CH2C(CH2)CHO on Ru(0001) by rev-vdW-DF2 -> shortest bond from adsorbate C to surface Ru 2.12 Å, shortest bond from adsorbate O to surface Ru 2.15 Å, longest C-C bond length within the adsorbate 1.47 Å, C-O bond length within the adsorbate 1.38 Å
CH3NCH adsorbed on CsCl-type RuSi(110) with Ru/Si termination by rev-vdW-DF2 -> shortest bond from adsorbate C to surface Ru 2.06 Å, shortest bond from adsorbate N to surface Ru 2.13 Å, longest C-H bond length within the adsorbate 1.11 Å, longest C-N bond length within the adsorbate 1.46 Å
HfCp2Me2 adsorbed on bare RuO2(110), molecular adsorbate, areal density 0.85 nm⁻² by r²SCAN+rVV10 (remark: the slab's magnetism is unchecked; the slab's magnetism is probably much exaggerated; at best metastable, as a reacted form is lower in r2SCAN+rVV10) -> shortest bond from adsorbate C to surface Ru 2.51 Å, largest change in Hf-C bond length on adsorption 0.038 Å